ZrMoN<sub>2</sub> (P-6m2, hexagonal) by PET-MAD-S 1.6 (machine-learned potential) => shear modulus (Hill average) 148.8 GPa, Young's modulus (Hill average) 363.6 GPa, elastic constant C11 419.1 GPa, elastic constant C12 147.0 GPa, elastic constant C13 88.19 GPa, elastic constant C33 472.2 GPa
chalcopyrite MgSiP<sub>2</sub> (I-42d, tetragonal) by PET-OMat-S (machine-learned potential) => shear modulus (Hill average) 33.20 GPa, Young's modulus (Hill average) 85.97 GPa, elastic constant C11 116.4 GPa, elastic constant C12 49.42 GPa, elastic constant C13 58.60 GPa, elastic constant C33 75.04 GPa
corundum-type In2O3 (R-3c) by PBEsol+D3(BJ) => shear modulus (Hill average) 60.80 GPa, Young's modulus (Hill average) 161.9 GPa, elastic constant C11 277.8 GPa, elastic constant C12 151.9 GPa, elastic constant C13 108.1 GPa, elastic constant C33 192.2 GPa; vs observed: In2O3 (phase not stated): Young's modulus = 160.03 GPa (film, 298 K, crystallised by plasma bombardment at -800 V bias, on glass, 30 nm indentation depth, nanoindentation)
In<sub>3</sub>Ga<sub>2</sub>AlN<sub>6</sub> (Cm, monoclinic) by GFN1-xTB (tight binding) => shear modulus (Hill average) 37.63 GPa, Young's modulus (Hill average) 98.71 GPa, highest zone-centre vibration of the computed cell 508.1 cm⁻¹, energy of mixing from Ga5AlN6 and In5AlN6 in the P31m structure -61.92 meV/atom, Poisson's ratio (Hill average) 0.311, Vickers hardness (empirical estimate) 5.682 GPa
SnGeSTe (R3m, rhombohedral) by GGA-PBE => shear modulus (Hill average) 20.59 GPa, Young's modulus (Hill average) 50.96 GPa, elastic constant C11 80.56 GPa, elastic constant C12 22.75 GPa
Pb<sub>3</sub>S<sub>2</sub>Se (C2/m, monoclinic) by PET-MAD-S 1.6 (machine-learned potential) => shear modulus (Hill average) 25.62 GPa, Young's modulus (Hill average) 66.22 GPa, Poisson's ratio (Hill average) 0.292
NaLiCo<sub>2</sub>O<sub>4</sub> (C2/m, monoclinic) by PET-OMat-S (machine-learned potential) => shear modulus (Hill average) 81.47 GPa, Young's modulus (Hill average) 203.9 GPa, Poisson's ratio (Hill average) 0.251, longitudinal speed of sound in a polycrystal 7.067 km/s, transverse speed of sound in a polycrystal 4.073 km/s, elastic Debye temperature 648.5 K
SnSi5 (P2/m) by MACE-MPA-0 (machine-learned potential) => shear modulus (Hill average) 37.67 GPa, Young's modulus (Hill average) 97.10 GPa, highest zone-centre vibration of the computed cell 425.3 cm⁻¹, Poisson's ratio (Hill average) 0.289, Vickers hardness (empirical estimate) 5.688 GPa, longitudinal speed of sound in a polycrystal 6.330 km/s
In2GeSiO7 (Cm) by MACE-MPA-0 (machine-learned potential) => shear modulus (Hill average) 51.87 GPa, Young's modulus (Hill average) 137.2 GPa, highest zone-centre vibration of the computed cell 1009 cm⁻¹, Poisson's ratio (Hill average) 0.323, longitudinal speed of sound in a polycrystal 6.202 km/s, transverse speed of sound in a polycrystal 3.172 km/s
LaAgF4 (R-3m) by GGA-PBEsol => shear modulus (Hill average) 18.51 GPa, Young's modulus (Hill average) 50.45 GPa, elastic constant C11 123.7 GPa, elastic constant C12 56.57 GPa, elastic constant C13 40.72 GPa
Si3Ge (P-4m2) by GFN1-xTB (tight binding) => shear modulus (Hill average) 42.94 GPa, Young's modulus (Hill average) 109.5 GPa, energy of mixing from Si and Ge in the Fd-3m structure -71.80 meV/atom, Poisson's ratio (Hill average) 0.275, longitudinal speed of sound in a polycrystal 6.919 km/s, transverse speed of sound in a polycrystal 3.856 km/s
BaSrF2Cl2 (Imma) by SevenNet-l3i5+D3(BJ) (machine-learned potential) => shear modulus (Hill average) 19.28 GPa, Young's modulus (Hill average) 50.79 GPa, highest zone-centre vibration of the computed cell 309.2 cm⁻¹, energy of mixing from BaFCl and SrFCl in the P4/nmm structure 12.25 meV/atom, Poisson's ratio (Hill average) 0.317, longitudinal speed of sound in a polycrystal 4.117 km/s